DFT results

* chlorinated monoclinic HfO2(-111), with 2.3 terminal Cl and 6.9 bridging Cl per nm², reaction Cl* + SiMe3(NMe2) → NMe2* + SiMe3Cl (SiMe3(NMe2) = (dimethylamino)trimethylsilane), 1.31 nm² cell: rev-vdW-DF2//r²SCAN+rVV10 (remark: not checked against measurements; includes the strain of a crowded layer) E(adsorbed products) − E(separated reactants) 0.17 eV, net reaction energy with reactants and products at infinite separation 0.52 eV, ΔE_des (gaseous product) 0.35 eV
* reaction Ru(acac)(CO)2* → Ru(CO)2* + acac* on Ru/Si-terminated CsCl-type RuSi(110), acac: acetylacetonate: optB88-vdW//rev-vdW-DF2 (remark: this method puts whole depositions too far uphill) reaction energy for separately adsorbed reactants and products 0.41 eV